Task: estimate the r2SCAN+rVV10 result for a free-standing (100) slab of polar orthorhombic (Pca21) ZrO2 with 6 cation layers (c-axis polarization, clean 1×2 cell, 1 substitutional Be on Zr and 1 O vacancy per 51 Å² cell, dopants at mid-thickness) (remark: not checked against measurements; the doped film is only metastable; includes a rearrangement of a face).
Answer: E_sol per Be (wurtzite BeO → monoclinic ZrO2) 2.368 eV per Be and doping-induced change in vacuum-level offset (absolute value) 0.22 eV